r²SCAN+rVV10 predicts that the reaction [C4H10O3P]H* + MoO2Cl2 → [C4H10O3P]MoO2Cl* + HCl at a full inhibitor layer of butylphosphonic acid (bound by BuPO3H2 + OH* → PC4H10O3* + H2O; 4.5 per nm²) on hydroxylated monoclinic ZrO2 (-111) surface with a bridging OH density of 4.5 nm⁻² (1.33 nm² supercell) (remark: not checked against measurements; a chelated product may be lower; the reference layer relaxed to a lower form; the separated products may be too high) has a reaction energy (from the separated reactants to the separated products) of 0.26 eV. optB88-vdW//rev-vdW-DF2 predicts that the reaction CCHCH2CCCHCHC* → CCH2CHC* + CCHCHC* on Ir(111) (remark: not checked against measurements) has a reaction energy (each species adsorbed separately) of 0.13 eV. r²SCAN+rVV10 gives the reaction O-H* + MoO2Br2 → O-MoO2Br* + HBr at a full inhibitor layer of acetylacetone (enol) (bound by Hacac + OH* → C5H7O2* + H2O; 3.6 per nm²), less one molecule per cell, on a-Al2O3 (7.2 OH/nm²) (1.11 nm² supercell) (remark: not checked against measurements; one patch of a glass that a learned potential made; the slab has a lower form) a reaction energy (from the separated reactants to the adsorbed products) of -0.81 eV and a reaction energy (from the separated reactants to the separated products) of -0.72 eV. rev-vdW-DF2 predicts that the reaction MoOCl4* + BH2* → MoOCl3* + BH2Cl* on Mo(110) (remark: this method puts whole depositions too far uphill) has a reaction energy (each species adsorbed separately) of -0.14 eV. RPBE//rev-vdW-DF2 predicts that Cl atom transfer from adsorbed SiBr3Cl to the Si-terminated (112) surface of tetragonal WSi2, leaving SiBr3* (remark: not checked against measurements) has a reaction energy (each species adsorbed separately) of -1.53 eV. r²SCAN+rVV10 predicts that the reaction APTES → SiC9H23NO3* (in which the surface's N-Si bond parts; APTES = (3-aminopropyl)triethoxysilane) on a-Si3N4 with 4.3 NH2/nm² and 4.3 NH/nm² (1.16 nm² supercell) (remark: not checked against measurements; its edge-sharing tetrahedra may be unusually reactive; one patch of a glass that a learned potential made; other bonds change too; the slab has a lower form) has a reaction energy (from the separated reactants to the adsorbed products, with the surface annealed) of -1.69 eV. rev-vdW-DF2 gives CH3I(ads) → CH3(ads) + I(ads) on Al-terminated Al3Ta(110) (remark: not checked against measurements) a reaction energy (each species adsorbed separately) of -1.62 eV. rev-vdW-DF2 gives the surface reaction cyclo[CH(SiH2)CHCHCHCH]* → cyclo[CH(SiH)CHCHCHCH]* + H* on a δ-Ni2Si(100) surface terminated by Ni (axes chosen so that b < a < c) (remark: not checked against measurements) a reaction energy (each species adsorbed separately) of 0.12 eV. optB88-vdW//rev-vdW-DF2 predicts that the reaction BHN(C(CH3)(NCH3))(CH3)* → BN(C(CH3)(NCH3))(CH3)* + H* on Ru(10-15) (remark: not checked against measurements; a bond is so stretched that an adsorbate may be little more than its pieces) has a reaction energy (each species adsorbed separately) of -0.53 eV. optB88-vdW//rev-vdW-DF2 predicts that Al(N(CH3)2)2(Me-amd)* → Al(N(CH3)2)2* + Me-amd* on the Al/Ni-terminated NiAl(110) surface (Me-amd: N,N'-dimethylacetamidinate) (remark: this method puts whole depositions too far uphill) has a reaction energy (each species adsorbed separately) of 0.13 eV. RPBE//rev-vdW-DF2 gives the reaction PH2* → PH* + H* on Si-terminated Mo3Si(110) (remark: not checked against measurements) a reaction energy (each species adsorbed separately) of -0.22 eV. ωB97M-V//r²SCAN+rVV10 gives the reaction NH2* + aniline → NHPh* + NH3 on NH2-terminated α-cristobalite SiO2(101) (4.9 NH2/nm²) (1.63 nm² supercell) (remark: not checked against measurements; the slab has a lower form; the surface is metastable, as it has a lower form) a reaction energy (from the separated reactants to the adsorbed products) of -0.69 eV, a reaction energy (from the separated reactants to the separated products) of -0.27 eV and a desorption energy of the gaseous product of 0.42 eV. r²SCAN+rVV10 predicts that the reaction As-As + H2O → As-OH + H-As of one molecule with one As-As bond in amorphous As2Se3 (at one 2.57 Å bond picked for a low transition state and for a low product, with the attacked As bonded to 2 Se and 1 As, and the leaving As to 2 Se and 1 As at angles of 97° and 98° to the bond) (remark: this method missed its lab check on reaction energies; a learned potential made the glass) has a reaction energy (from the free gas and the empty glass, negative if favourable) of 0.28 eV. HSE06-D3(BJ)//r²SCAN+rVV10 predicts that the reaction Hf(NMe2)4 → HfC8H24N4(H)* (in which the surface's O-H bond parts, with what it took from the surface in brackets; Hf(NMe2)4 = tetrakis(dimethylamido)hafnium) at a full inhibitor layer of hexanethiol (bound by HexSH + OH* → C6H13S* + H2O; 4.2 per nm²) on a-HfO2 (6.7 OH/nm²) (1.19 nm² supercell) (remark: not checked against measurements; one patch of a glass that a learned potential made; other bonds change too) has a reaction energy (from the separated reactants to the adsorbed products) of -0.28 eV. RPBE//rev-vdW-DF2 predicts that the reaction Ti(N(CH3)2)Cp(NH)* → TiCp(NH)* + N(CH3)2* on N/Ti-terminated TiN(100) (remark: this method puts whole depositions too far uphill) has a reaction energy (each species adsorbed separately) of 0.80 eV. optB88-vdW//rev-vdW-DF2 predicts that the reaction AlCpCl2* → AlCpCl* + Cl* on Al/Ir-terminated IrAl(110) (remark: this method puts whole depositions too far uphill) has a reaction energy (each species adsorbed separately) of 0.07 eV. HSE06-D3(BJ)//r²SCAN+rVV10 predicts that the reaction O-H* + SiMe3(NMe2) → O-SiMe3* + HNMe2 (SiMe3(NMe2) = (dimethylamino)trimethylsilane) on hydroxylated hexagonal La2O3(0001), with 10.0 OH per nm² (1.20 nm² cell) (remark: not checked against measurements; the slab has a lower form; the surface has many forms, and lower ones may exist) has a reaction energy (from the separated reactants to the adsorbed products) of -2.04 eV, a reaction energy (from the separated reactants to the separated products) of -1.31 eV and a desorption energy of the gaseous product of 0.73 eV. HSE06-D3(BJ)//r²SCAN+rVV10 gives the reaction SiHCl(g) → SiHCl* (addition to dangling bonds; the Si atom bridges the two sites) at the two atoms of the upper terrace's last dimer (bare Si and bare Si) on clean vicinal Si(001)-2×1 with rebonded SB steps (4.73 nm² surface cell) (remark: not checked against measurements; the steps were kept buckled, though a level form with spins is lower in some methods) a reaction energy (from the separated reactants to the product) of -3.23 eV. rev-vdW-DF2 predicts that the reaction Ti(CH3NCH2)* → Ti* + CH3NCH2* on Si/Ti-terminated Ti5Si3(0001) (remark: this method puts whole depositions too far uphill; the program warned about an electronic state) has a reaction energy (each species adsorbed separately) of 0.24 eV. rev-vdW-DF2 gives the dissociation of CCHCHCHC* into CHCHCHC* and C* on Si-terminated C49 TiSi2(021) (lattice parameters a < c < b) (remark: not checked against measurements) a reaction energy (each species adsorbed separately) of -0.29 eV. HSE06-D3(BJ)//r²SCAN+rVV10 with a CCSD(T) cluster correction gives the reaction SiH3(g) + Cl* → SiH3Cl(g) (abstraction by a radical) at a surface Ge atom next to Si on Cl-covered Si(001)-2×1 (2.36 nm² cell) (remark: not checked against measurements) a reaction energy (from the separated reactants to the separated products) of -1.07 eV, a reaction energy (from the separated reactants to the adsorbed products, before desorption) of -1.38 eV and a desorption energy of the gaseous product of 0.30 eV. RPBE//rev-vdW-DF2 gives the reaction cyclo[CCH(O)CH2CH2CCHCH2CH2]* + O* → cyclo[CCH(O)CH2CH2CCHCH2CH]* + OH* on Rh(111) (remark: not checked against measurements) a reaction energy (each species adsorbed separately) of -0.03 eV. r²SCAN+rVV10//rev-vdW-DF2 predicts that the reaction CH2C* → CHC* + H* on Si-terminated CoSi2(111) (remark: not checked against measurements) has a reaction energy (each species adsorbed separately) of -0.08 eV. rev-vdW-DF2 gives SiBrCH3(ads) → SiCH3(ads) + Br(ads) on Si-terminated TaSi2(10-12) (remark: not checked against measurements) a reaction energy (each species adsorbed separately) of -0.78 eV. ωB97M-V//r²SCAN+rVV10 gives the reaction N-H* + SiH4 → N-SiH3* + H2 on a-Si2N2O with mixed termination (1.7 NH2 + 3.4 OH + 3.4 NH per nm²) (1.18 nm² supercell) (remark: not checked against measurements; its edge-sharing tetrahedra may be unusually reactive; one patch of a glass that a learned potential made; the slab has a lower form) a reaction energy (from the separated reactants to the adsorbed products) of -0.52 eV, a reaction energy (from the separated reactants to the separated products) of -0.45 eV and a desorption energy of the gaseous product of 0.07 eV. RPBE//rev-vdW-DF2 gives the reaction Rh(CH2CHCH2)(CO)2* → Rh(CH2CHCH)(CO)2* + H* on Si-terminated MnP-type RhSi(011) (axes b < a < c) (remark: this method puts whole depositions too far uphill) a reaction energy (each species adsorbed separately) of -0.04 eV. rev-vdW-DF2 predicts that the reaction AlCpCl2* → AlCl2* + (Cp)* on Al/Sc-terminated Al3Sc(111) (remark: this method puts whole depositions too far uphill) has a reaction energy (each species adsorbed separately) of -0.66 eV. r²SCAN+rVV10//rev-vdW-DF2 predicts that CNH2(ads) → CNH(ads) + H(ads) on Al-terminated Al3Ti(110) (remark: not checked against measurements) has a reaction energy (each species adsorbed separately) of 0.16 eV. rev-vdW-DF2//r²SCAN+rVV10 predicts that the reaction [CH2O]* + HfI4 → I* + [CH2O]HfI3* at a full inhibitor layer of trimethoxy(propyl)silane (bound by Si(nPr)(OMe)3 → SiC5H13O2* + CH2O* + ½ H2; 2.0 per nm²) on bare (110) face of tungsten (1.48 nm² supercell) (remark: not checked against measurements) has a reaction energy (from the separated reactants to the adsorbed products) of -1.06 eV. optB88-vdW//rev-vdW-DF2 predicts that the reaction (EtCp)* → cyclo[C(CHCH3)CHCHCHCH]* + H* on Si-terminated NiSi2(111) (remark: not checked against measurements) has a reaction energy (each species adsorbed separately) of -0.33 eV. RPBE//rev-vdW-DF2 predicts that the reaction CH3N(C)CH2C(CH2)O* + O* → CH3N(C)CH2C(CH)O* + OH* on Ni(111) (remark: not checked against measurements) has a reaction energy (each species adsorbed separately) of 0.30 eV. rev-vdW-DF2//r²SCAN+rVV10 predicts that the reaction OH* + H* → H2O(g) (recombinative desorption) at two neighbouring top atoms (Ga-OH and Ga-H) on H-terminated GaN(0001) apart from the reaction site (three out of four top-layer atoms carry H, 1.05 nm² simulation cell) (remark: not checked against measurements) has a reaction energy (to the separated products) of 2.59 eV, a reaction energy (to the adsorbed products, before desorption) of 1.38 eV and a desorption energy of the gaseous product of 1.22 eV.